Simulation summary

r2SCAN+U predicts that Sr$_{2}$Cu(PO$_{4}$)$_{2}$ (C2/m) has a shear modulus of 31.1 GPa and a Young's modulus of 81.9 GPa. r2SCAN+rVV10 gives the (11-20) surface of Ag3NSeO3 (R3c) a surface energy of 0.65 J/m². r2SCAN+U gives Ca$_{2}$W$_{3}$O$_{8}$ (Cm) a share of the heat-carrying phonons' scattering that is by four-phonon collisions at 300 K by the Boltzmann equation in r2SCAN+U of 2.6 %. LDA predicts that Rh$_{3}$P$_{2}$ (P-4m2) has a shear modulus of 77 GPa and a Young's modulus of 209 GPa. r²SCAN predicts that PrThPd$_{6}$ (Fm-3m) (remark: 4f levels left out) has a calculated band gap of 0.00 eV. r²SCAN gives a (010)-oriented W$_{3}$CoB$_{3}$ surface (Cmcm) (non-spin-polarized) a surface energy of 3.54 J/m². In the lab, LiNbO3 (R3c) shows a density of 4.65 g/cm³ (single crystal, 298 K). rev-vdW-DF2 predicts that ilmenite LN has a density of 4.39 g/cm³ and an energy above competing phases of 28 meV/atom. r2SCAN+rVV10 predicts that Al$_{2}$Ge$_{4}$O$_{11}$ (P-1) has a bulk modulus of 54 GPa. r2SCAN+rVV10 predicts that neodymium metaphosphate (C222$_{1}$) has a density of 3.66 g/cm³ and an energy above competing phases of -5 meV/atom. r²SCAN predicts that Cu$_{2}$ZnGeSeS$_{3}$ (Cm) has a bulk modulus of 79 GPa. r2SCAN+U gives CaCu3O4 (Pm-3n) a share of the positive part of the expansion at 300 K that modes with a negative Grüneisen parameter cancel, by r2SCAN+U of 0.00 %, a mean linear thermal expansion at 300 K in the full quasi-harmonic approximation by r2SCAN+U of 8.9 10⁻⁶/K and a thermoelastic relaxation strength at 300 K by r2SCAN+U of 10.38 parts per thousand. G0W0@r2SCAN, before the exciton gives sodium selenate (P2$_{1}$/c) a calculated band gap by G0W0, before the exciton of 4.66 eV. r²SCAN predicts that Ru$_{3}$Rh (P6$_{3}$/mmc) has a spin polarisation of the current, negative for the minority spin of 0.00 %, a lowest plasma frequency of any direction of 7.22 eV, a highest plasma frequency of any direction of 8.04 eV, a resistivity times mean free path of 5.4 10⁻¹⁶ Ω m², a resistivity times mean free path, along the best axis of 4.5 10⁻¹⁶ Ω m² and a resistivity times mean free path, along the worst axis of 6.0 10⁻¹⁶ Ω m². r²SCAN predicts that a (021)-oriented ZrSi2-type LuGe$_{2}$ surface has a surface energy of 1.07 J/m². an optimally tuned hybrid with spin-orbit coupling gives Cd$_{3}$Te$_{2}$Se (Cc) a calculated band gap of 1.67 eV. r²SCAN predicts that a (0001)-oriented rhombohedral bismuth(III) telluride surface (R-3m) has a surface energy of 0.04 J/m². HSE06 with spin-orbit coupling where it matters, over all directions predicts that ZnAuGaSe$_{3}$ (Cm) has a mean electron mass of 0.08 electron masses. r2SCAN+D4 predicts that Sc$_{2}$SbI$_{2}$ (R-3m) has a density of 5.04 g/cm³, an energy above competing phases of -30 meV/atom and a states at Fermi level of 0.38 per eV per atom. r2SCAN with the gap of HSE06, with independent particles predicts that thiospinel MnSc$_{2}$S$_{4}$ has a film's extinction coefficient k at 248 nm of 1.01 and a film's refractive index n at 248 nm of 2.55. HSE gives cryolite-type sodium hexafluorogallate a calculated band gap of 8.60 eV. ensemble Monte Carlo (on r2SCAN's valleys corrected by HSE06) gives Zn$_{3}$BeSe$_{4}$ (P-43m) a fall of the electrons' velocity between the field of its maximum and twice that field of 34 %, a maximum drift velocity of electrons of 1.81 10⁷ cm/s, a field at which electrons reach 90% of their maximum velocity of 32 kV/cm, an electron mobility along the field by Monte Carlo of 670 cm²/(V s), a field at the electrons' peak velocity of 42 kV/cm and a mean energy of electrons at 100 kV/cm of 0.789 eV. HSE gives La$_{7}$In$_{3}$N$_{2}$ (Cmmm) a calculated band gap of 0.00 eV. r²SCAN predicts that Sc$_{2}$SnTe$_{4}$ (C2/m) has an electron-phonon coupling λ with 0.1 electrons per atom in r2SCAN of 0.29, a logarithmic mean energy of the phonons that couple with 0.1 electrons per atom in r2SCAN of 10.3 meV, a superconducting temperature by anisotropic theory with 0.1 electrons per atom in r2SCAN of 0.0 K and a superconducting temperature with 0.1 electrons per atom in r2SCAN of 0.0 K. r2SCAN, for the best-conducting or the mean polarisation predicts that Ag3O (P-31m) has a photon energy at which transitions between bands give an ε2 of 1 for the best-conducting or the mean polarisation of 0.34 eV. r²SCAN gives Fe$_{13}$Ga$_{3}$ (Pm-3m) an energy of formation of -0.08 eV per atom. r2SCAN+rVV10 predicts that LiTl$_{4}$F$_{5}$ (P-1) has a bulk modulus of 17 GPa. r2SCAN+rVV10 predicts that Cd4TeSe3 (P-43m) has an energy of formation of -0.66 eV per atom. r²SCAN predicts that Y$_{3}$BiO$_{7}$ (Cmcm) has a lattice thermal conductivity along a at 300 K by the Boltzmann equation in r2SCAN of 2.54 W/(m K), a lattice thermal conductivity along b at 300 K by the Boltzmann equation in r2SCAN of 2.47 W/(m K), a lattice thermal conductivity along c at 300 K by the Boltzmann equation in r2SCAN of 3.46 W/(m K), a free path beyond which half of the heat is carried at 300 K by the Boltzmann equation in r2SCAN of 26.4 nm, a mean lattice thermal conductivity with one isotope of each element at 300 K by the Boltzmann equation in r2SCAN of 2.83 W/(m K) and a share of the heat-carrying phonons' scattering that is by four-phonon collisions at 300 K by the Boltzmann equation in r2SCAN of 18.9 %. HSE06, on the structure from r2SCAN+rVV10, of the electrons alone, at long wavelengths gives Lu$_{2}$SnO$_{5}$ (Cmcm) a birefringence in HSE06 of 0.036 and a refractive index in HSE06 of 1.844. r²SCAN predicts that ErV$_{4}$Al$_{8}$ (I4/mmm) (remark: 4f levels left out) has a calculated band gap of 0.00 eV. r²SCAN gives Li$_{3}$AgS$_{2}$ (Ibam) a lattice thermal conductivity along a at 300 K by the Boltzmann equation in r2SCAN of 2.35 W/(m K), a lattice thermal conductivity along b at 300 K by the Boltzmann equation in r2SCAN of 2.16 W/(m K), a lattice thermal conductivity along c at 300 K by the Boltzmann equation in r2SCAN of 3.54 W/(m K), a free path beyond which half of the heat is carried at 300 K by the Boltzmann equation in r2SCAN of 18.6 nm, a mean lattice thermal conductivity with one isotope of each element at 300 K by the Boltzmann equation in r2SCAN of 2.73 W/(m K) and a share of the heat-carrying phonons' scattering that is by four-phonon collisions at 300 K by the Boltzmann equation in r2SCAN of 19.0 %. In the lab, MgCd3 (P63/mmc) shows a bulk modulus of 40.1 GPa (Voigt average from measured stiffnesses). r²SCAN gives D019 MgCd3 (P63/mmc) a bulk modulus of 54 GPa.